Compound	Space group	Case	measured	Functional	Result
Co3Ni5	P4/mmm, No. 123	-	-	DFT (PBEsol)	lowest optical phonon at the zone centre (negative if imaginary) 92.64 cm⁻¹
Hg2MgN4W	I-42m, No. 121	-	-	PET-MAD-S 1.6 (machine-learned potential)	lowest optical phonon at the zone centre (negative if imaginary) 49.52 cm⁻¹
H-type lanthanum pyrosilicate	P-1, No. 2	+0.8% uniaxial strain along [010]	unstrained La2Si2O7 (phase not stated): refractive index = 1.752 (at 589 nm, least principal value)	r2SCAN meta-GGA	lowest optical phonon at the zone centre (negative if imaginary) 48.65 cm⁻¹; mean electronic relative permittivity 3.445; long-wavelength refractive index (mean over directions) 1.856
CdHg2Te3	P-3m1, No. 164	-	-	HISS	lowest optical phonon at the zone centre (negative if imaginary) -79.92 cm⁻¹
Bi3O2Sr7	I4/mmm, No. 139	-	-	MACE-MPA-0 (machine-learned potential)	lowest optical phonon at the zone centre (negative if imaginary) 31.49 cm⁻¹
Sc8Co4SnSb3	Cm	-	-	PET-OMat-S (machine-learned potential)	lowest optical phonon at the zone centre (negative if imaginary) 56.09 cm⁻¹
HKSn	P21/m, No. 11	-	-	DFT (PBEsol)	lowest optical phonon at the zone centre (negative if imaginary) 72.56 cm⁻¹
Fe2MnNi	Fm-3m	-	-	SevenNet-l3i5 (machine-learned potential)	lowest optical phonon at the zone centre (negative if imaginary) 188.6 cm⁻¹
CO2	P42/mnm	at 4 GPa	-	rVV10	lowest optical phonon at the zone centre (negative if imaginary) 144.2 cm⁻¹
lanthanum copper oxysulfide	P4/nmm, No. 129	-	-	r2SCAN meta-GGA	lowest optical phonon at the zone centre (negative if imaginary) 62.54 cm⁻¹; mean electronic relative permittivity 6.654; long-wavelength refractive index (mean over directions) 2.579
Ir2NiPtSi4	Amm2, No. 38	-	-	PET-OMat-S (machine-learned potential)	lowest optical phonon at the zone centre (negative if imaginary) 87.82 cm⁻¹
potassium monouranate	I4/mmm, No. 139	+1% biaxial strain in the (100) plane	-	DFT (PBEsol)	lowest optical phonon at the zone centre (negative if imaginary) 87.85 cm⁻¹; mean electronic relative permittivity 3.820; long-wavelength refractive index (mean over directions) 1.955